Formula; Symmetry; Case; Method; Surface energy [J m⁻²]
RbCdGeAs2; P-1; (001) surface, 12.2 Å film; PBEsol; 0.56